Simulation summary

r2SCAN gives TlNbO3 (P4mm) an incompressibility of 62 GPa. HSE06 gives Al2MgGeO6 (R3, no. 146) a calculated Eg of 6.41 eV.